formula; symmetry; observed; theory; remark; result
MgScPt4Ga2; Amm2; -; DFT-r2SCAN; -; "density 12.57 g/cm³; mean distance to the nearest neighbour 2.596 Å; lattice constant a 7.136 Å; lattice constant b 3.384 Å; lattice constant c 10.82 Å; mean distance from the Ga site to its first shell of neighbours 2.640 Å"
Sc4FePd; P4/mmm; -; DFT-PBEsol; -; "density 4.973 g/cm³; mean distance to the nearest neighbour 2.724 Å; lattice constant a 3.151 Å; lattice constant c 11.51 Å; mean distance from the Pd site to its 8 nearest neighbours 2.785 Å"
Hf3Ga2; P4/mbm; -; DFT-r2SCAN; -; "density 11.73 g/cm³; mean distance to the nearest neighbour 2.682 Å; lattice constant a 7.226 Å; lattice constant c 3.660 Å; mean distance from the Ga site to its first shell of neighbours 2.529 Å"
TiTaO4; P2/c; -; DFT-r2SCAN; -; "density 7.213 g/cm³; mean distance to the nearest neighbour 1.954 Å"
IrSe2; R-3m; -; r²SCAN+D3(BJ); -; "density 9.190 g/cm³; mean distance to the nearest neighbour 2.487 Å; lattice constant a 3.638 Å; lattice constant c 16.56 Å; mean distance from the Se site to its 3 nearest neighbours 2.487 Å"
Pd2Co8Ni; C2/m; -; DFT-r2SCAN; -; "density 9.660 g/cm³; mean distance to the nearest neighbour 2.437 Å; lattice constant a 12.91 Å; lattice constant b 3.639 Å; lattice constant c 5.624 Å; β of the conventional cell 104.8 °"
SnP2; Pa-3; -; DFT-r2SCAN; -; "density 4.747 g/cm³; mean distance to the nearest neighbour 2.317 Å; lattice constant a 6.323 Å; mean distance from the Sn site to its 6 nearest neighbours 2.691 Å"
Hg4SSeTe2; P1; -; DFT-r2SCAN; -; "density 7.682 g/cm³; mean distance to the nearest neighbour 2.663 Å; lattice constant a 7.731 Å; lattice constant b 7.733 Å; lattice constant c 8.952 Å"
LiInGeS4; I-4; -; DFT-PBEsol; -; "density 3.278 g/cm³; mean distance to the nearest neighbour 2.286 Å; lattice constant a 5.805 Å; lattice constant c 9.698 Å; mean distance from the Li site to its 4 nearest neighbours 2.430 Å"
MoReGaC; P-3m1; -; DFT-r2SCAN; -; "density 11.77 g/cm³; mean distance to the nearest neighbour 2.262 Å; lattice constant a 2.972 Å; lattice constant c 13.42 Å; mean distance from the Re site to its 3 nearest neighbours 2.131 Å"
BeZnSi2P4; Aem2; -; DFT-r2SCAN; -; "density 2.963 g/cm³; mean distance to the nearest neighbour 2.207 Å; lattice constant a 7.395 Å; lattice constant b 7.378 Å; lattice constant c 10.45 Å"
Sn2ZrGe3Se12; P1; -; DFT-r2SCAN; -; "density 4.602 g/cm³; mean distance to the nearest neighbour 2.413 Å; lattice constant a 6.416 Å; lattice constant b 9.612 Å; lattice constant c 9.670 Å; mean distance from the Zr site to its 4 nearest neighbours 2.587 Å"
double perovskite Ba2ZnMoO6; -; a = 8.103 Å; DFT-PBEsol; -; "density 6.736 g/cm³; mean distance to the nearest neighbour 2.127 Å; lattice constant a 8.065 Å; mean distance from the Zn site to its 6 nearest neighbours 2.111 Å"
AgGaSe2; P-4m2; AgGaSe2 (chalcopyrite, I-42d): density 5.84 g/cm³ (X-ray); DFT-PBEsol; -; "density 5.731 g/cm³; mean distance to the nearest neighbour 2.479 Å"
Fe2Ru5Si; Pbam; -; DFT-r2SCAN; not the ground state; "density 10.33 g/cm³; mean distance to the nearest neighbour 2.472 Å; lattice constant a 5.154 Å; lattice constant b 9.967 Å; lattice constant c 4.037 Å; mean distance from the Ru site to its first shell of neighbours 2.682 Å"
NbAg2; Immm; -; DFT-PBEsol; -; "density 10.24 g/cm³; mean distance to the nearest neighbour 2.736 Å; lattice constant a 2.736 Å; lattice constant b 4.321 Å; lattice constant c 8.467 Å; mean distance from the Ag site to its 12 nearest neighbours 2.874 Å"